First-principles data

a polar tetragonal (P4mm) KNbO₃(001) slab between the (001) faces of two short-circuited silver electrodes (17 cation planes thick, ending in KO, fcc Ag strained to fit the film, abrupt single-domain model) was studied in PBEsol on r2SCAN+rVV10 geometries (remark: the same calculation in r2SCAN+rVV10 missed its lab check; sensitive to the k-mesh; carriers spilled into the film in r2SCAN+rVV10, so barriers and fields reflect a pinned band edge, not the interface; includes any change in the interface's bonding), where its change in electron Schottky barrier height on polarization reversal (P away from minus toward the electrode) equals 0.63 eV. Within r2SCAN+rVV10, a shorted thin-film capacitor of wurtzite-structured GaN(0001) with Zr-terminated ZrN(111) as top and bottom electrodes (8 cation planes thick, rock-salt ZrN strained to fit the film, abrupt single-domain model) (remark: this method missed its lab check; carriers spilled into the film in r2SCAN+rVV10, so barriers and fields reflect a pinned band edge, not the interface; includes any change in the interface's bonding) is found to have a change in electron Schottky barrier height on polarization reversal (P away from minus toward the electrode) of -1.85 eV, an electron barrier for polarization away from the electrode minus that for polarization toward it, with the difference scaled to a thick film of -1.72 eV and an effective screening length of the electrodes of -0.057 Å. a short-circuited capacitor of tetragonal P4mm PbTiO₃(001) with Ir-terminated IrAl(001) electrodes (16 cation planes thick, ending in TiO2 below and PbO above, CsCl-type IrAl strained to fit the film, abrupt single-domain model, at the top electrode) was studied in spin-polarized r2SCAN+rVV10 on geometries relaxed without spin (remark: the same calculation in r2SCAN+rVV10 missed its lab check; the electrode is strained by up to 8.3%; carriers spilled into the film in r2SCAN+rVV10, so barriers and fields reflect a pinned band edge, not the interface; includes any change in the interface's bonding), where its change in electron Schottky barrier height on polarization reversal (P away from minus toward the electrode) equals -0.09 eV. a shorted capacitor of wurtzite Ga0.67Sc0.33N (0001) between N-ended TaN(111) electrodes (8 cation planes thick, ordered alloy with zigzag chains of the rarer cation, rock-salt TaN strained to fit the film, abrupt single-domain model) was studied in PBEsol on r2SCAN+rVV10 geometries (remark: the same calculation in r2SCAN+rVV10 missed its lab check; the electrode is strained by up to 6.5%; an electrode reconstructed; includes any change in the interface's bonding), where its change in electron Schottky barrier height on polarization reversal (P away from minus toward the electrode) equals 0.32 eV. Within spin-polarized r2SCAN+rVV10 on geometries relaxed without spin, a shorted capacitor of wurtzite AlN (0001) between VO2-ended SrVO3(001) electrodes (8 cation planes thick, cubic perovskite SrVO3 strained to fit the film, abrupt single-domain model) (remark: the same calculation in r2SCAN+rVV10 missed its lab check; an electrode reconstructed; sensitive to spin; includes any change in the interface's bonding) is found to have a change in electron Schottky barrier height on polarization reversal (P away from minus toward the electrode) of 1.59 eV. Within RPBE on r2SCAN+rVV10 geometries, a zero-bias MIM junction of FE Hf₀.₅Zr₀.₅O₂(001) (Pca2_1) with W(110) on both sides (8 cation planes thick, ordered alloy, bcc W strained to fit the film, single domain, polarization counted from cubic fluorite, with Si in place of all the outermost cations at its top interface, at the bottom electrode) (remark: the same calculation in r2SCAN+rVV10 missed its lab check; an interface reacted; includes any change in the interface's bonding) is found to have a change in electron Schottky barrier height on polarization reversal (P away from minus toward the electrode) of -0.46 eV. Within PBEsol with a finer k-mesh on r2SCAN+rVV10 geometries, a short-circuited TiB₂(0001)/Hf₀.₅Zr₀.₅O₂(001)/TiB₂(0001) capacitor with a polar Pca2_1 film and Ti-terminated electrodes (8 cation planes thick, ordered alloy, AlB2-type TiB2 strained to fit the film, abrupt single-domain model, polarization counted from cubic fluorite) (remark: the same calculation in r2SCAN+rVV10 missed its lab check; a band edge is near the Fermi level in r2SCAN+rVV10, so carriers may spill into the film; includes any change in the interface's bonding) is found to have a change in electron Schottky barrier height on polarization reversal (P away from minus toward the electrode) of 0.47 eV. a shorted capacitor of polar (Pca21) Hf0.5Zr0.5O2 (111) between Ru(0001) electrodes (6 cation planes thick, ordered alloy, hcp Ru strained to fit the film, abrupt single-domain model, polarization counted from cubic fluorite, with 1/4 O added for each outermost cation at its top interface, at the bottom electrode) was studied in r2SCAN+rVV10 (remark: this method missed its lab check; includes any change in the interface's bonding), where its change in electron Schottky barrier height on polarization reversal (P away from minus toward the electrode) equals -0.21 eV, its electron barrier for polarization away from the electrode minus that for polarization toward it, with the difference scaled to a thick film equals -0.20 eV and its effective screening length of the electrodes equals -0.027 Å. a shorted thin-film capacitor of wurtzite-structured Al₀.₇₅Sc₀.₂₅N(0001) with Si-terminated CoSi₂(111) as top and bottom electrodes (8 cation planes thick, ordered alloy with zigzag chains of the rarer cation, fluorite-type CoSi2 strained to fit the film, abrupt single-domain model) was studied in RPBE on r2SCAN+rVV10 geometries (remark: the same calculation in r2SCAN+rVV10 missed its lab check; an electrode reconstructed; includes any change in the interface's bonding), where its change in electron Schottky barrier height on polarization reversal (P away from minus toward the electrode) equals -0.45 eV. Within r2SCAN+rVV10, a short-circuited TiN(111)/Hf₀.₅Zr₀.₅O₂(001)/TiN(111) capacitor with a polar Pca2_1 film and Ti-terminated electrodes (8 cation planes thick, ordered alloy, rock-salt TiN strained to fit the film, abrupt single-domain model, polarization counted from cubic fluorite, with Ti in place of all the outermost cations at its top interface, at the bottom electrode) (remark: this method missed its lab check; sensitive to spin; includes any change in the interface's bonding) is found to have a change in electron Schottky barrier height on polarization reversal (P away from minus toward the electrode) of 0.43 eV, an electron barrier for polarization away from the electrode minus that for polarization toward it, with the difference scaled to a thick film of 0.50 eV and an effective screening length of the electrodes of 0.040 Å. Within PBEsol on r2SCAN+rVV10 geometries, a shorted capacitor of tetragonal (P4mm) PbTiO3 (001) between Pt(001) electrodes (17 cation planes thick, ending in PbO, fcc Pt strained to fit the film, abrupt single-domain model, with La in place of all the outermost cations at its top interface, at the top electrode) (remark: the same calculation in r2SCAN+rVV10 missed its lab check; carriers spilled into the film in r2SCAN+rVV10, so barriers and fields reflect a pinned band edge, not the interface; a band edge is near the Fermi level in r2SCAN+rVV10, so carriers may spill into the film; includes any change in the interface's bonding) is found to have a change in electron Schottky barrier height on polarization reversal (P away from minus toward the electrode) of 1.93 eV. a shorted thin-film capacitor of wurtzite-structured AlN(0001) with O-terminated RuO₂(101) as top and bottom electrodes (8 cation planes thick, rutile RuO2 strained to fit the film, single domain) was studied in r2SCAN+rVV10 (remark: this method missed its lab check; an electrode reconstructed; an interface reacted; includes any change in the interface's bonding), where its change in electron Schottky barrier height on polarization reversal (P away from minus toward the electrode) equals 1.39 eV, its electron barrier for polarization away from the electrode minus that for polarization toward it, with the difference scaled to a thick film equals 1.47 eV and its effective screening length of the electrodes equals 0.048 Å.